Task: estimate the MACE-MPA-0 (machine-learned potential) result for trigonal Zn6SSe4Te [P3m1].
Answer: formation energy -0.68 eV per atom

Task: estimate the LDA result for trigonal Hf3ZrSe7Te [P3m1] (remark: doubtful: it includes the strain energy of another functional's geometry).
Answer: formation energy -1.26 eV per atom

Q: What does HSE06 give for ZrTi2SnS8 [P3m1] (remark: doubtful: it includes the strain energy of another functional's geometry)?
A: The formation energy is -1.22 eV per atom.

Task: estimate the HSE06 result for cubic HfPo [F-43m] (remark: doubtful: it includes the strain energy of another functional's geometry).
Answer: formation energy 0.65 eV per atom

Q: What does r2SCAN give for rhombohedral PtNi3Cu3Al [R3m]?
A: The formation energy is -0.15 eV per atom.

Q: What does r2SCAN give for rhombohedral Zr4AlN5 [R-3m]?
A: The formation energy is -1.78 eV per atom.

Q: What does rSCAN give for cubic MgCoIrSn [F-43m]?
A: The formation energy is -0.25 eV per atom.

Q: What does BEEF-vdW give for β-triuranium octoxide (remark: doubtful: it includes the strain energy of another functional's geometry)?
A: The formation energy is -3.25 eV per atom.
Measurements on U3O8 (alpha) find a formation enthalpy of -3.3682 eV/atom (298 K).